Calculated properties

rhombohedral BaVF$_{6}$ (R$\bar{3}$m, rhombohedral) | GAM | maximum local spin moment: 1.049 μ_B
C12H10Cl2ZnN2O4 (P-1), +1.5% uniaxial strain along [100] | rVV10 | ΔE vs. the undeformed cell: 0.184 meV/atom | uniaxial stress σ (positive in tension): 0.357 GPa
orthorhombic LiCuZnHfS$_{4}$ (P222, orthorhombic), -2% axial strain in the [010] direction | r²SCAN0 | theoretical minimum direct energy gap: 3.574 eV
Hg4ZnTe5 (R-3m) | vdW-DF-C09 | volume: 26.6 Å^3/atom
rhombohedral KTlI$_{2}$ (R$\bar{3}$m, rhombohedral), pressurized to 2 GPa | r2SCAN | CBM effective mass: 0.40 m_e
orthorhombic UIrSi (Pnma, orthorhombic), biaxially strained by +0.5% in the (001) plane | PBEsol | D(E) averaged from about 0.4 eV below to about 0.4 eV above E$_{F}$: 1.722 states/eV per atom | spin polarisation of the electronic states near the Fermi level: 42.02 % | maximum local spin moment: 0.970 μ_B | ΔE vs. the undeformed cell: 0.507 meV/atom | average in-plane normal stress (+ tensile, − compressive): 0.926 GPa
monoclinic CH$_{7}$N$_{7}$O$_{4}$ (Pc, monoclinic), biaxially strained by +3.6% in the (001) plane | HSE06+D3(BJ) | theoretical minimum direct energy gap: 4.044 eV
monoclinic AlGa$_{3}$S$_{4}$I$_{4}$ (Cm, monoclinic) | PET-OMAD-S+D3(BJ) (machine-learned potential) (remark: doubtful: it relaxed to a cell whose proportions differ from the given one's by over 8%) | volume: 26.2 Å^3/atom